First-principles data

[PBE] Cd2HgS2Se (#156): length of lattice vector a = 4.277 Å, length of lattice vector c = 20.93 Å, D_calc = 5.694 g/cc, average nearest-neighbor distance = 2.606 Å, distance from selenium to the closest atom in its first coordination shell = 2.653 Å, maximum first-shell bond length around selenium = 2.691 Å
[PBE] InGa2AlO6 (#146), -1.5% biaxial strain in the (0001) plane: length of lattice vector a = 5.066 Å, length of lattice vector c = 13.80 Å, D_calc = 6.127 g/cc, average nearest-neighbor distance = 1.938 Å, distance from indium to the closest atom in its first coordination shell = 2.086 Å, maximum first-shell bond length around indium = 2.279 Å
[PBEsol] MoVN2 (P4/mmm), at 2.5 GPa: length of lattice vector a = 2.966 Å, length of lattice vector c = 4.174 Å, D_calc = 7.912 g/cc, average nearest-neighbor distance = 2.087 Å
[PBEsol] Mg2TiGeO6 (#146): length of lattice vector a = 5.017 Å, length of lattice vector c = 13.76 Å, D_calc = 4.403 g/cc, average nearest-neighbor distance = 1.903 Å, distance from germanium to the closest atom in its first coordination shell = 1.853 Å, maximum first-shell bond length around germanium = 1.993 Å